Calculated properties

At the PBEsol level, HfSiC2 in P3m1 (-0.8% biaxial strain in the (0001) plane) shows a transverse acoustic velocity v_T in polycrystalline form of 2.826 km s⁻¹ and a θ_D from elastic constants of 402.9 K.
At the PBEsol level, ordered Mg2Sn0.25Ge0.75 in Pm-3m, no. 221 shows a transverse acoustic velocity v_T in polycrystalline form of 3.411 km s⁻¹ and a θ_D from elastic constants of 397.4 K.
At the PBEsol level, Al2PAs in I-42d shows a transverse acoustic velocity v_T in polycrystalline form of 3.724 km s⁻¹ and a θ_D from elastic constants of 442.8 K.
At the PBEsol level, GaBAs2 in P-4m2, no. 115 (-1.2% biaxial strain in the (001) plane) shows a transverse acoustic velocity v_T in polycrystalline form of 3.538 km s⁻¹ and a θ_D from elastic constants of 448.9 K.